DFT results

DFT (PBE) predicts that ordered ScIn0.5Ga0.5S3 (P-3m1, #164) has an energy of formation of -1.04 eV/atom.
DFT-LDA predicts that Ge2Al2S5 (P-3m1, #164) has an energy of formation of -0.83 eV/atom.
DFT (PBE) gives BiPd2Co3As (Fd-3m, #227) an energy of formation of 0.11 eV/atom.
DFT (PBEsol) predicts that VTaO5 (Pm, #6) (remark: doubtful: it includes the strain energy of another functional's geometry) has an energy of formation of -2.55 eV/atom.
PBEsol+D3 predicts that ordered AgBr0.75Cl0.25 (Pm-3m, #221) has an energy of formation of -0.46 eV/atom.
PET-OMat-S (machine-learned potential) predicts that In2CuSn (P4/mmm) has an energy of formation of 0.08 eV/atom.
MACE-MPA-0 (machine-learned potential) gives Ga7AlN2Sb6 (R3m) an energy of formation of 0.04 eV/atom.
DFT-LDA predicts that VTa2NbC4 (Pmm2) has an energy of formation of -0.61 eV/atom.